Calculated properties

Crystal & Symmetry & Case & Method & Energy relative to the unstrained cell [meV/atom] & Mean in-plane stress, positive in tension [GPa] \\
\hline
AlBNP & Pmc21 & +3% biaxial strain in the (001) plane & DFT (r2SCAN) & 20.68 & 8.984 \\
tetragonal Ag$_{2}$CdGeS$_{4}$ & I$\bar{4}$, No. 82 & (001) biaxial strain, ε$_{∥}$ = +2.25%, ε$_{⊥}$ = 0 & DFT (r2SCAN) & 8.776 & 2.570 \\
palmierite-type Ba$_{3}$Nb$_{2}$O$_{8}$ & - & under biaxial strain of -1% in the (10$\bar{1}$0) plane & DFT-LDA & 1.693 & -1.717 \\
monoclinic Mg$_{2}$C$_{3}$ & C2/m, No. 12 & under biaxial strain of +3% in the (100) plane & r2SCAN+rVV10 & 7.981 & 3.877 \\